Calculations on Ti4Hg2N (space group Fd-3m) with DFT-PBEsol yield an energy of formation of -0.55 eV per atom.